DFT results

monoclinic P21/c Hf<sub>0.5</sub>Zr<sub>0.5</sub>O<sub>2</sub> doped with 6.25% Si on the cation sites, in-plane cell vectors of the polar phase's (001) plane scaled by +2% biaxial strain, own orientation of lowest energy, one special quasi-random Hf<sub>15</sub>Zr<sub>15</sub>Si<sub>2</sub>O<sub>64</sub> cell by LDA (remark: not checked against measurements) -> smallest pseudocubic lattice constant 5.062 Å, intermediate pseudocubic lattice parameter 5.079 Å, longest edge of the pseudocubic cell 5.331 Å
monoclinic P21/c ZrO<sub>2</sub> doped with 12.5% Ti on the cation sites, in-plane cell vectors of the polar phase's (001) plane scaled by +2% biaxial strain, own orientation of lowest energy, one special quasi-random Zr<sub>28</sub>Ti<sub>4</sub>O<sub>64</sub> cell by LDA (remark: not checked against measurements) -> smallest pseudocubic lattice constant 5.069 Å, intermediate pseudocubic lattice parameter 5.071 Å, longest edge of the pseudocubic cell 5.289 Å
tetragonal (P42/nmc) ZrO2 with Se on 1.56% of the anion sites, Zr<sub>32</sub>O<sub>63</sub>Se cell at its equilibrium lattice parameters by r²SCAN (remark: not checked against measurements; the tetragonal cell is distorted, and is tetragonal only on average) -> smallest pseudocubic lattice constant 5.130 Å, intermediate pseudocubic lattice parameter 5.134 Å, longest edge of the pseudocubic cell 5.296 Å
antipolar orthorhombic (Pbca) HfO2 with Zr on 25% of the cation sites, with the dopants filling adjacent cation planes in turn, normal to the polar phase's a axis, Hf<sub>24</sub>Zr<sub>8</sub>O<sub>64</sub> cell at its equilibrium lattice parameters by r²SCAN -> smallest pseudocubic lattice constant 5.015 Å, intermediate pseudocubic lattice parameter 5.071 Å, longest edge of the pseudocubic cell 5.240 Å